HfPt3Si4 [Pm]; vdW-DF-cx; near-Fermi-level density of states (DOS, window half-width ≈ 0.2 eV) 0.344 states/eV per atom
Sn13C [I-4m2, No. 119], at 4 GPa; TASK; near-Fermi-level density of states (DOS, window half-width ≈ 0.4 eV) 0.147 states/eV per atom